First-principles data

HSE06 ΔSCF predicts that a Ga atom (bonded to 4 O at 1.81 to 1.95 Å; 2.4 Å from the defect's centre; 4.0 Å into the β-Ga2O3 from the interface) at interstitial H (charge +1; 4.0 Å into the β-Ga2O3 from the interface) in a stack of amorphous Al2O3 on β-Ga2O3(-201) (remark: atoms' shifts narrowly missed their lab check; one small model of the interface; the glass has partly ordered) has a Ga 2p core-level shift relative to the same atom in the defect-free structure of 0.74 eV.

r²SCAN ΔSCF on HSE06 geometries predicts that a Ga atom (bonded to 4 O at 1.78 to 1.93 Å; 4.3 Å from the defect's centre; 1.1 Å into the amorphous InGaZnO4 from the interface) at C on O's site with added H (charge +5; 5.2 Å into the amorphous InGaZnO4 from the interface) in a stack of amorphous SiO2 on amorphous InGaZnO4 (remark: atoms' shifts narrowly missed their lab check; one small model of the interface; includes a wider rearrangement of the stack; an unsure alignment; atoms move off their sites) has a ΔE_B(Ga 2p) referenced to the average line position inside the a-InGaZnO4 layer without the defect of 0.81 eV.

r²SCAN ΔSCF predicts that a Ga atom (with a share of the trapped electrons; neighbours O at 1.88, 1.95 and 1.97 Å; nearest metal Zn at 2.40 Å; 5.83 Å from the defect) at interstitial H (charge -1; as a hydroxyl; nearest metals Zn at 2.2 Å, Zn at 2.4 Å, Zn at 2.5 Å, Zn at 2.6 Å and Zn at 2.7 Å) in amorphous Ga-Zn-O with Ga:Zn = 1:2 (remark: not checked against measurements; a learned potential made the glass; metals trap two of the electrons, and in HSE06 such forms are almost never as stable as charge +1; includes a lasting rearrangement of the glass; without the cell's charged background, about 0.2 eV higher per unit of positive charge) has a ΔBE(Ga 2p) relative to the Ga mean in the defect-free film of -0.51 eV.

r²SCAN ΔSCF on HSE06 geometries predicts that a Ga atom (bonded to 4 O at 1.84 to 1.87 Å; 2.4 Å from the defect's centre; 2.3 Å into the amorphous InGa3Zn2O8 from the interface) at an O vacancy with added H (charge +3; 4.2 Å into the amorphous InGa3Zn2O8 from the interface) in a stack of HfO2 on InGa3Zn2O8 (both amorphous) (remark: atoms' shifts narrowly missed their lab check; one small model of the interface; includes a wider rearrangement of the stack; atoms move off their sites; the passivant doesn't stay bonded at the defect) has a Ga 2p core-level shift relative to the same atom in the defect-free structure of 1.01 eV.

r²SCAN ΔSCF gives a Ga atom (with a share of the trapped electrons; neighbours O at 1.87, 1.89 and 2.01 Å; nearest metal Zn at 2.66 Å; 1.46 Å from the defect) at an O vacancy with one H 2.3 Å away (charge -1; as H on metal; the missing O was bonded to 1 Ga and 3 Zn; the metals nearest to the vacant site are Ga at 1.5 Å, Zn at 1.7 Å, Zn at 1.7 Å, Zn at 2.6 Å and In at 3.4 Å) in a-InGaZnO (In:Ga:Zn = 1:3:6) (remark: not checked against measurements; a learned potential made the glass; metals trap two of the electrons, and in HSE06 such forms are almost never as stable as charge +1; without the cell's charged background, about 0.2 eV higher per unit of positive charge) a ΔBE(Ga 2p) relative to the Ga mean in the defect-free film of -0.43 eV.

LAK ΔSCF on r²SCAN geometries gives a Ga atom (neighbours O at 1.82, 1.88 and 1.89 Å; H at 1.54 Å; nearest metal Ga at 2.89 Å; 1.54 Å from the defect) at interstitial H (charge -1; as H on metal; nearest metals Ga at 1.5 Å, Ga at 2.5 Å, Ga at 2.8 Å, Ga at 3.0 Å and Ga at 3.2 Å) in amorphous form of Ga2O3 (remark: not checked against measurements; a learned potential made the glass; usually not the lowest form at this charge; includes a lasting rearrangement of the glass; without the cell's charged background, about 0.2 eV higher per unit of positive charge) a ΔBE(Ga 2p) relative to the Ga mean in the defect-free film of -0.41 eV.

PBEsol ΔSCF on HSE06 geometries predicts that a Ga atom (bonded to 4 N at 1.84 to 1.97 Å; 1.8 Å from the defect's centre; 1.5 Å into the Al0.25Ga0.75N from the interface at the N face (000-1) of Al0.25Ga0.75N) at an N dangling bond (backed by three Ga) (charge -1; 1.0 Å into the Al0.25Ga0.75N from the interface at the N face (000-1) of Al0.25Ga0.75N) in a stack of Si3N4 on the polar faces of Al0.25Ga0.75N (remark: atoms' shifts narrowly missed their lab check; one small model of the interface) has a Ga 2p core-level shift (CLS) from the mean binding energy inside the Al0.25Ga0.75N in the absence of the defect of -0.51 eV, a gallium 2p chemical shift excluding final-state screening, referred to the average photoemission line inside the Al0.25Ga0.75N without the defect of -0.59 eV and a Ga 2p final-state shift vs. the average peak position in the interior of the pristine Al0.25Ga0.75N of 0.08 eV.

LAK ΔSCF on r²SCAN geometries predicts that a Ga atom (with a share of the trapped electrons; neighbours O at 1.96, 1.97 and 1.97 Å; nearest metal Zn at 2.41 Å; 2.56 Å from the defect) at interstitial H (charge -1; as a hydroxyl; nearest metals Zn at 2.4 Å, Ga at 2.5 Å, Ga at 2.6 Å, Zn at 2.7 Å and Ga at 3.0 Å) in amorphous Ga-Zn-O with Ga:Zn = 1:1 (remark: not checked against measurements; a learned potential made the glass; metals trap two of the electrons; includes a lasting rearrangement of the glass; without the cell's charged background, about 0.2 eV higher per unit of positive charge) has a ΔBE(Ga 2p) relative to the Ga mean in the defect-free film of -0.12 eV.

HSE06 ΔSCF gives a Ga atom (bonded to 4 O at 1.83 to 1.87 Å; 2.6 Å from the defect's centre; 6.1 Å into the amorphous In3GaZn2O8 from the interface) at an O vacancy (charge 0; 6.8 Å into the amorphous In3GaZn2O8 from the interface) in a stack of amorphous Al2O3 on amorphous In3GaZn2O8 (remark: atoms' shifts narrowly missed their lab check; one small model of the interface; includes a wider rearrangement of the stack; atoms move off their sites) a Ga 2p core-level shift relative to the same atom in the defect-free structure of -0.58 eV.

HSE06 ΔSCF on r²SCAN geometries predicts that a Ga atom (with a share of the trapped electrons; neighbours O at 1.94, 1.98, 2.04 and 2.10 Å; nearest metal Ga at 2.55 Å; 1.72 Å from the defect) at an O vacancy (charge 0; the missing O was bonded to 3 Ga; nearest metals Ga at 1.4 Å, Ga at 1.7 Å, Ga at 2.8 Å, Ga at 3.1 Å and Ga at 3.3 Å) in amorphous In-Ga-O with In:Ga = 1:5 (remark: not checked against measurements; a learned potential made the glass; includes a lasting rearrangement of the glass) has a ΔBE(Ga 2p) relative to the Ga mean in the defect-free film of -0.32 eV.

LAK ΔSCF on r²SCAN geometries gives a Ga atom (with a share of the trapped electrons; neighbours O at 1.81, 1.91 and 1.95 Å; nearest metal In at 2.57 Å; 3.46 Å from the defect) at interstitial H (charge -1; as a hydroxyl; nearest metals Ga at 2.3 Å, Zn at 2.5 Å, Zn at 2.8 Å, Ga at 2.9 Å and In at 2.9 Å) in a-InGaZnO (In:Ga:Zn = 2:3:1) (remark: not checked against measurements; a learned potential made the glass; it may ionize in a larger cell; metals trap two of the electrons, and in HSE06 such forms are almost never as stable as charge +1; without the cell's charged background, about 0.2 eV higher per unit of positive charge) a ΔBE(Ga 2p) relative to the Ga mean in the defect-free film of -1.03 eV.

HSE06 ΔSCF on r²SCAN geometries predicts that a Ga atom (neighbours O at 1.94, 1.95, 2.06 and 2.12 Å; H at 1.53 Å; nearest metal Ga at 3.06 Å; 1.53 Å from the defect) at an O vacancy holding two H (charge 0; as two H on metals; the missing O was bonded to 3 Ga; nearest metals Ga at 1.9 Å, Ga at 2.1 Å, Ga at 2.6 Å, Ga at 3.0 Å and Ga at 3.4 Å) in amorphous Ga-Zn-O with Ga:Zn = 5:1 (remark: not checked against measurements; a learned potential made the glass) has a ΔBE(Ga 2p) relative to the Ga mean in the defect-free film of -0.54 eV.

PBEsol ΔSCF on HSE06 geometries predicts that a Ga atom (bonded to 3 O at 1.86 to 1.89 Å and 1 N at 1.93 Å; bonded to the added N; 0.4 Å into the amorphous InGaZn4O7 from the interface) at an O vacancy with added N (charge +1; 0.2 Å into the amorphous HfO2 from the interface) in a stack of HfO2 on InGaZn4O7 (both amorphous) (remark: atoms' shifts narrowly missed their lab check; one small model of the interface) has a ΔE_B(Ga 2p) referenced to the average line position inside the a-InGaZn4O7 layer without the defect of -0.22 eV, a Ga 2p core-level shift in the initial-state approximation, relative to the average for atoms inside the amorphous InGaZn4O7 in the absence of the defect of -0.01 eV and a final-state term in ΔE_B(Ga 2p), taking the interior mean of the defect-free amorphous InGaZn4O7 as zero of -0.21 eV.

r²SCAN ΔSCF predicts that a Ga atom (with a share of the trapped electrons; neighbours O at 1.86, 1.88 and 1.90 Å; nearest metal Ga at 2.43 Å; 4.04 Å from the defect) at interstitial H (charge -1; as a hydroxyl; nearest metals Ga at 2.5 Å, Ga at 2.5 Å, Ga at 2.6 Å, Ga at 3.0 Å and Ga at 3.1 Å) in amorphous Ga-Zn-O with Ga:Zn = 2:1 (remark: not checked against measurements; a learned potential made the glass; metals trap two of the electrons; includes a lasting rearrangement of the glass; without the cell's charged background, about 0.2 eV higher per unit of positive charge) has a ΔBE(Ga 2p) relative to the Ga mean in the defect-free film of -0.47 eV.

LAK ΔSCF on r²SCAN geometries gives a Ga atom (with a share of the trapped electrons; neighbours O at 1.87, 1.90 and 1.93 Å; nearest metal Zn at 2.69 Å; 1.65 Å from the defect) at an O vacancy (charge 0; the missing O was bonded to 1 In, 1 Ga and 1 Zn; nearest metals Ga at 1.7 Å, Zn at 1.7 Å, In at 2.2 Å, In at 3.0 Å and Zn at 3.3 Å) in a-InGaZnO (In:Ga:Zn = 2:1:3) (remark: not checked against measurements; a learned potential made the glass) a ΔBE(Ga 2p) relative to the Ga mean in the defect-free film of -0.61 eV.

PBEsol ΔSCF on HSE06 geometries gives a Ga atom (bonded to 4 N at 1.86 to 2.05 Å; 1.9 Å from the defect's centre; 1.5 Å into the GaN from the interface at the N face (000-1) of GaN) at an N dangling bond (backed by three Ga) (charge -1; 1.1 Å into the GaN from the interface at the N face (000-1) of GaN) in a stack of HfO2 on GaN(0001) (remark: atoms' shifts narrowly missed their lab check; one small model of the interface) a Ga 2p core-level shift (CLS) from the mean binding energy inside the GaN in the absence of the defect of -0.77 eV, a gallium 2p chemical shift excluding final-state screening, referred to the average photoemission line inside the GaN without the defect of -0.75 eV and a Ga 2p final-state shift vs. the average peak position in the interior of the pristine GaN of -0.02 eV.